We ran DFT (PBEsol) on tetragonal GaNi3 (#139) and found that its DOS within ~0.2 eV of E_F is 1.295 states/eV per atom, its mean Fermi velocity ⟨v_F⟩ is 1.855 10⁵ m/s, its polycrystalline shear modulus in the Voigt-Reuss-Hill approximation is 71.91 GPa, its VRH Young's modulus is 193.4 GPa, its elastic constant C11 is 281.1 GPa and its elastic constant C12 is 146.7 GPa. We ran r2SCAN+SOC on monoclinic Au2Rh3IrLa4 (#8) and found that its DOS within ~0.2 eV of E_F is 0.615 states/eV per atom. When Zr2Ag2In3Sn (Fmmm) is calculated with DFT-LDA, the DOS within ~0.2 eV of E_F is 0.376 states/eV per atom. We ran HISS on tetragonal BiGd4SbC4 (#123) and found that its DOS within ~0.2 eV of E_F is 0.236 states/eV per atom, its degree of spin polarisation around E_F is -3.97 % and its largest single-site spin moment (m_max) is 6.970 Bohr magnetons. When Cu2TeSe6 (P-31m) (on the lattice of Pd2TeSe6) is calculated with r2SCAN meta-GGA (remark: doubtful), the DOS within ~0.2 eV of E_F is 0.661 states/eV per atom. When hexagonal MoNb2Se4Te2 (#187) is calculated with HSE06 hybrid DFT, the DOS within ~0.2 eV of E_F is 0.538 states/eV per atom. We ran DFT (PBEsol) on hexagonal Ga3Al3Cd2Fe (#189) and found that its DOS within ~0.2 eV of E_F is 0.523 states/eV per atom, its degree of spin polarisation around E_F is -10.71 % and its largest single-site spin moment (m_max) is 0.453 Bohr magnetons. When CsCd4Bi3 (P4/mmm) (on the lattice of RbCd4Bi3) is calculated with HSE06 hybrid DFT, the DOS within ~0.2 eV of E_F is 0.098 states/eV per atom. When LaSi2 (I41/amd) (on the lattice of YSi2) is calculated with DFT (PBEsol), the DOS within ~0.2 eV of E_F is 0.442 states/eV per atom. We ran r2SCAN+rVV10 on tetragonal Ga2Ni3IrCo2 (#115) (biaxial ε_∥ = -0.75%, (001) plane) and found that its DOS within ~0.2 eV of E_F is 0.545 states/eV per atom, its degree of spin polarisation around E_F is -43.66 % and its largest single-site spin moment (m_max) is 1.752 Bohr magnetons. We ran PBEsol+SOC on DyPtPb (F-43m) (on the lattice of DyAuPb) and found that its DOS within ~0.2 eV of E_F is 3.153 states/eV per atom, its largest single-site spin moment (m_max) is 4.597 Bohr magnetons and its highest atom-resolved orbital moment m_L in absolute value is 3.244 Bohr magnetons. We ran DFT (PBEsol) on hexagonal TlMg7 (#187) and found that its DOS within ~0.2 eV of E_F is 0.413 states/eV per atom, its polycrystalline shear modulus in the Voigt-Reuss-Hill approximation is 16.46 GPa, its VRH Young's modulus is 43.19 GPa, its elastic constant C11 is 58.46 GPa, its elastic constant C12 is 25.07 GPa and its elastic constant C13 is 29.96 GPa. When cubic CoRuMoNb (#216) is calculated with r2SCAN meta-GGA, the DOS within ~0.2 eV of E_F is 0.884 states/eV per atom, the mean Fermi velocity ⟨v_F⟩ is 3.268 10⁵ m/s, the degree of spin polarisation around E_F is 3.99 % and the largest single-site spin moment (m_max) is 1.949 Bohr magnetons. We ran WC on tetragonal Zn3Li4 (#139) and found that its DOS within ~0.2 eV of E_F is 0.304 states/eV per atom. When trigonal CrNbSi3C5 (#156) is calculated with DFT (PBEsol), the DOS within ~0.2 eV of E_F is 0.339 states/eV per atom, the degree of spin polarisation around E_F is 19.52 % and the largest single-site spin moment (m_max) is 1.392 Bohr magnetons. When orthorhombic Zr3GeAs (#63) is calculated with vdW-DF2, the DOS within ~0.2 eV of E_F is 0.686 states/eV per atom. We ran DFT (PBEsol) on rhombohedral NiScO3 (#167) and found that its DOS within ~0.2 eV of E_F is 0.339 states/eV per atom, its degree of spin polarisation around E_F is -21.05 % and its largest single-site spin moment (m_max) is 0.493 Bohr magnetons. When rhombohedral MoTi3C4 (#166) is calculated with HSE03, the DOS within ~0.2 eV of E_F is 0.202 states/eV per atom. We ran DFT (PBEsol) on monoclinic Ga2Li2La3 (#12) (using the La3Cu2Ga2 cell parameters) and found that its DOS within ~0.2 eV of E_F is 0.882 states/eV per atom. When orthorhombic Al2NiPt4Ge3 (#38) is calculated with r2SCAN meta-GGA, the DOS within ~0.2 eV of E_F is 0.356 states/eV per atom. When cubic AuRh7 (#225) is calculated with r2SCAN+D3(BJ)-ATM+SOC, the DOS within ~0.2 eV of E_F is 1.464 states/eV per atom. We ran DFT (PBEsol) on NbW5Mo (Fmm2) and found that its DOS within ~0.2 eV of E_F is 0.426 states/eV per atom, its polycrystalline shear modulus in the Voigt-Reuss-Hill approximation is 136.4 GPa, its VRH Young's modulus is 354.6 GPa, its VRH Poisson's ratio is 0.300, its isotropic aggregate V_P is 5.364 km s⁻¹ and its aggregate shear-wave velocity V_S is 2.868 km s⁻¹. When trigonal IrCo2TiSi5 (#156) (biaxial ε_∥ = +0.5%, (0001) plane) is calculated with MS-PBEl, the DOS within ~0.2 eV of E_F is 0.493 states/eV per atom, the total energy per atom referenced to zero strain is 0.556 meV per atom and the mean biaxial stress (tension positive) is 1.238 GPa. When Fe3IrN (Pm-3m) is calculated with AM05, the DOS within ~0.2 eV of E_F is 1.109 states/eV per atom, the degree of spin polarisation around E_F is -9.36 % and the largest single-site spin moment (m_max) is 1.891 Bohr magnetons. We ran r2SCAN meta-GGA on hexagonal BiNiZr2P (#194) and found that its DOS within ~0.2 eV of E_F is 0.771 states/eV per atom. When Ti2Cd3 (Fdd2) is calculated with DFT (PBEsol), the DOS within ~0.2 eV of E_F is 1.030 states/eV per atom, the degree of spin polarisation around E_F is -15.00 % and the largest single-site spin moment (m_max) is 0.746 Bohr magnetons. When tetragonal Sn4CuPd (#123) (ε_[001] = +1.5%, uniaxial) is calculated with DFT-LDA, the DOS within ~0.2 eV of E_F is 0.370 states/eV per atom. When RhCd3Cu4 (I4/mmm) is calculated with DFT-LDA, the DOS within ~0.2 eV of E_F is 0.361 states/eV per atom. When hexagonal Ni3PdSi2 (#187) (using the CoNi3Si2 cell parameters) is calculated with TM, the DOS within ~0.2 eV of E_F is 0.520 states/eV per atom. We ran HSEsol on tetragonal Zn3Mn2Hf (#123) (remark: not the ground state) and found that its DOS within ~0.2 eV of E_F is 0.388 states/eV per atom, its degree of spin polarisation around E_F is -6.11 % and its largest single-site spin moment (m_max) is 4.289 Bohr magnetons. When trigonal Zr2O (#164) is calculated with WC, the DOS within ~0.2 eV of E_F is 0.333 states/eV per atom and the mean Fermi velocity ⟨v_F⟩ is 4.774 10⁵ m/s. When hexagonal TiSe2 (#186) (biaxial ε_∥ = -3%, (0001) plane) is calculated with HSE06+D3(BJ), the DOS within ~0.2 eV of E_F is 0.199 states/eV per atom.